Ru2Pt in P-3m1, no. 164 was studied in r²SCAN, where its states at the Fermi level per eV per atom of its element (Ru 4d) equals 1.02 and its states at the Fermi level per eV per atom of its element (Pt 5d) equals 0.66.

Y4Pd3 in R-3m, no. 166 was studied in r²SCAN, where its states at the Fermi level per eV per atom of its element (Y 4d) equals 0.79 and its states at the Fermi level per eV per atom of its element (Pd 4d) equals 0.17.

Within r²SCAN, V4Ru5Cu in P4/mmm, no. 123 is found to have a states at the Fermi level per eV per atom of its element (V 3d) of 0.95, a states at the Fermi level per eV per atom of its element (Ru 4d) of 0.40 and a states at the Fermi level per eV per atom of its element (Cu 3d) of 0.14.

ZrFeP in P-62m, no. 189 was studied in r²SCAN, where its states at the Fermi level per eV per atom of its element (Zr 4d) equals 0.40, its states at the Fermi level per eV per atom of its element (Fe 3d) equals 0.45 and its states at the Fermi level per eV per atom of its element (P 3p) equals 0.068.

Within r²SCAN, Pd12CuAu3 in P4/mmm, no. 123 is found to have a states at the Fermi level per eV per atom of its element (Pd 4d) of 1.27, a states at the Fermi level per eV per atom of its element (Cu 3d) of 0.15 and a states at the Fermi level per eV per atom of its element (Au 5d) of 0.17.

Within r²SCAN, pyrochlore Lu2Rh2O7 is found to have a states at the Fermi level per eV per atom of its element (Lu 5d) of 0.034, a states at the Fermi level per eV per atom of its element (Lu 4f) of 0.004, a states at the Fermi level per eV per atom of its element (Rh 4d) of 0.84 and a states at the Fermi level per eV per atom of its element (O 2p) of 0.14.

Ca2AgAl7 in P4mm, no. 99 was studied in r²SCAN, where its states at the Fermi level per eV per atom of its element (Ca 3d) equals 0.24, its states at the Fermi level per eV per atom of its element (Ag 4d) equals 0.036 and its states at the Fermi level per eV per atom of its element (Al 3p) equals 0.19.

Within r²SCAN, NbCuZn11 in C2/m, no. 12 is found to have a states at the Fermi level per eV per atom of its element (Nb 4d) of 1.37, a states at the Fermi level per eV per atom of its element (Cu 3d) of 0.050 and a states at the Fermi level per eV per atom of its element (Zn 3d) of 0.006.

Within r²SCAN, Sr2Pt4GaAs3 in P-4m2, no. 115 is found to have a states at the Fermi level per eV per atom of its element (Sr 4d) of 0.43, a states at the Fermi level per eV per atom of its element (Pt 5d) of 0.47, a states at the Fermi level per eV per atom of its element (Ga 4s) of 0.091, a states at the Fermi level per eV per atom of its element (Ga 4p) of 0.48, a states at the Fermi level per eV per atom of its element (As 4s) of 0.070 and a states at the Fermi level per eV per atom of its element (As 4p) of 0.50.

La3Y13 in Amm2, no. 38 was studied in r²SCAN, where its states at the Fermi level per eV per atom of its element (La 5d) equals 0.88, its states at the Fermi level per eV per atom of its element (La 4f) equals 0.12 and its states at the Fermi level per eV per atom of its element (Y 4d) equals 0.91.

Within r²SCAN+rVV10, La8SiAs5 in I-4, no. 82 is found to have a states at the Fermi level per eV per atom of its element (La 5d) of 1.44, a states at the Fermi level per eV per atom of its element (La 4f) of 0.15, a states at the Fermi level per eV per atom of its element (Si 3p) of 0.25, a states at the Fermi level per eV per atom of its element (As 4s) of 0.009 and a states at the Fermi level per eV per atom of its element (As 4p) of 0.15.

MnCuAl in P4/nmm, no. 129 was studied in r²SCAN, where its states at the Fermi level per eV per atom of its element (Mn 3d) equals 0.62, its states at the Fermi level per eV per atom of its element (Cu 3d) equals 0.065 and its states at the Fermi level per eV per atom of its element (Al 3p) equals 0.22.

Within r²SCAN, Sr2RhAgN in P4/mmm, no. 123 is found to have a states at the Fermi level per eV per atom of its element (Sr 4d) of 0.46, a states at the Fermi level per eV per atom of its element (Rh 4d) of 0.44, a states at the Fermi level per eV per atom of its element (Ag 4d) of 0.018 and a states at the Fermi level per eV per atom of its element (N 2p) of 0.27.

MgMnCu4 in F-43m, no. 216 was studied in r²SCAN, where its states at the Fermi level per eV per atom of its element (Mn 3d) equals 0.45 and its states at the Fermi level per eV per atom of its element (Cu 3d) equals 0.11.

Rh5Zn2GeB2 in P4/mbm was studied in r²SCAN, where its states at the Fermi level per eV per atom of its element (Rh 4d) equals 0.33, its states at the Fermi level per eV per atom of its element (Zn 3d) equals 0.004, its states at the Fermi level per eV per atom of its element (Ge 4s) equals 0.004, its states at the Fermi level per eV per atom of its element (Ge 4p) equals 0.11 and its states at the Fermi level per eV per atom of its element (B 2p) equals 0.076.

Within r²SCAN, LaMoRuP2 in I-4m2, no. 119 is found to have a states at the Fermi level per eV per atom of its element (La 5d) of 0.49, a states at the Fermi level per eV per atom of its element (La 4f) of 0.11, a states at the Fermi level per eV per atom of its element (Mo 4d) of 1.26, a states at the Fermi level per eV per atom of its element (Ru 4d) of 0.72 and a states at the Fermi level per eV per atom of its element (P 3p) of 0.19.